{"compound": "tetragonal Au2BaSn4", "space_group": "P42/mnm", "method": "r²SCAN", "plasma frequency ω_p [eV]": 4.63, "square root of the mean-square Fermi velocity [×10⁵ m/s]": 6.90, "ρλ [×10⁻¹⁶ Ω m²]": 17.3, "lowest free-carrier plasma energy [eV]": 4.10, "maximum Drude plasma frequency [eV]": 4.87, "resistivity × MFP along the best axis [×10⁻¹⁶ Ω m²]": 15.5}
{"compound": "tetragonal Ir12NiRh3", "space_group": "P4/mmm", "method": "r²SCAN", "plasma frequency ω_p [eV]": 6.93, "square root of the mean-square Fermi velocity [×10⁵ m/s]": 5.19, "ρλ [×10⁻¹⁶ Ω m²]": 5.81, "lowest free-carrier plasma energy [eV]": 6.07, "maximum Drude plasma frequency [eV]": 7.32, "resistivity × MFP along the best axis [×10⁻¹⁶ Ω m²]": 5.26}
{"compound": "orthorhombic Ba2IrRh", "space_group": "Amm2", "method": "r²SCAN", "plasma frequency ω_p [eV]": 2.86, "square root of the mean-square Fermi velocity [×10⁵ m/s]": 4.41, "ρλ [×10⁻¹⁶ Ω m²]": 28.8, "lowest free-carrier plasma energy [eV]": 2.06, "maximum Drude plasma frequency [eV]": 3.88, "resistivity × MFP along the best axis [×10⁻¹⁶ Ω m²]": 17.9}
{"compound": "tetragonal Bi2LaNi2", "space_group": "P4/nmm", "method": "r²SCAN", "plasma frequency ω_p [eV]": 3.53, "square root of the mean-square Fermi velocity [×10⁵ m/s]": 4.94, "ρλ [×10⁻¹⁶ Ω m²]": 20.7, "lowest free-carrier plasma energy [eV]": 2.87, "maximum Drude plasma frequency [eV]": 3.82, "resistivity × MFP along the best axis [×10⁻¹⁶ Ω m²]": 17.6}
{"compound": "tetragonal Cr3GeRh4", "space_group": "I4/mmm", "method": "r²SCAN", "plasma frequency ω_p [eV]": 3.26, "square root of the mean-square Fermi velocity [×10⁵ m/s]": 2.79, "ρλ [×10⁻¹⁶ Ω m²]": 14.5, "lowest free-carrier plasma energy [eV]": 2.56, "maximum Drude plasma frequency [eV]": 3.55, "resistivity × MFP along the best axis [×10⁻¹⁶ Ω m²]": 12.2}
{"compound": "La2Ni4PdSb3", "space_group": "P-4m2", "method": "r²SCAN", "plasma frequency ω_p [eV]": 3.02, "square root of the mean-square Fermi velocity [×10⁵ m/s]": 3.21, "ρλ [×10⁻¹⁶ Ω m²]": 18.9, "lowest free-carrier plasma energy [eV]": 1.69, "maximum Drude plasma frequency [eV]": 3.50, "resistivity × MFP along the best axis [×10⁻¹⁶ Ω m²]": 14.5}
{"compound": "orthorhombic Ag4Sn4Sr3", "space_group": "Immm", "method": "r²SCAN", "plasma frequency ω_p [eV]": 3.94, "square root of the mean-square Fermi velocity [×10⁵ m/s]": 6.51, "ρλ [×10⁻¹⁶ Ω m²]": 21.2, "lowest free-carrier plasma energy [eV]": 3.44, "maximum Drude plasma frequency [eV]": 4.26, "resistivity × MFP along the best axis [×10⁻¹⁶ Ω m²]": 18.2}
{"compound": "monoclinic AlLa4Te3", "space_group": "P2/c", "method": "r²SCAN+rVV10", "plasma frequency ω_p [eV]": 2.40, "square root of the mean-square Fermi velocity [×10⁵ m/s]": 4.41, "ρλ [×10⁻¹⁶ Ω m²]": 38.7, "lowest free-carrier plasma energy [eV]": 2.27, "maximum Drude plasma frequency [eV]": 2.54, "resistivity × MFP along the best axis [×10⁻¹⁶ Ω m²]": 34.7}